Q: What does r²SCAN+rVV10 give for tetragonal RbRh₂P₂ (I4/mmm, No. 139)?
A: The density ρ is 5.69 g/cm³, the energy relative to competing phases is -99 meV atom⁻¹, the cohesive energy Ec is 4.75 eV/atom and the D(EF) is 0.27 per eV per atom.

Q: What does hybrid DFT (HSE06) give for rhombohedral BaHgO₂ (R3̄m, No. 166)?
A: The calculated Eg is 3.98 eV.